Simulation summary

| Crystal | Space group | Case | Theory | Remark | Result |
|---|---|---|---|---|---|
| β-phase ZrF4(100) with a single added ZrF4 unit | - | added Zr atom (originally bonded to 6 F) carrying 3 I (the surface has 3 F fewer), 1.54 nm² cell | r2SCAN+rVV10 | - | Bader charge of the Zr atom 2.39 e; total Bader charge of the ligands -1.42 e; outward displacement of the Zr atom 0.29 Å; length of the Zr atom's shortest bond to the surface 2.07 Å; number of the Zr atom's remaining bonds to the surface 3 |
| ordered GeSe0.25S0.75 | P-1 | germanium-site zirconium, an ordered alloy, on the 2i site with 2 S + 1 Se neighbours at a mean 2.48 Å | r2SCAN+rVV10 | this charge state isn't settled | Bader charge of the Zr atom (defect charge 0) 1.69 e |
| fluorinated m-ZrO2(-111) with 18.0 F/nm² | - | top Zr atom (originally bonded to 6 F; already out on the surface, 6.4 Å from its lattice site) carrying 3 dmae (the surface has 3 F fewer; dmae = 2-dimethylaminoethoxide), in a rebuilt form of the surface, 1.33 nm² cell | r2SCAN+rVV10 | crowded by its periodic images; includes a rearrangement of the surface; the surface has many rebuilt forms, and lower ones may exist; the surface is metastable, as it has a lower form | Bader charge of the Zr atom 2.67 e; total Bader charge of the ligands -1.65 e; outward displacement of the Zr atom -0.69 Å; length of the Zr atom's shortest bond to the surface 2.10 Å; number of the Zr atom's remaining bonds to the surface 3 |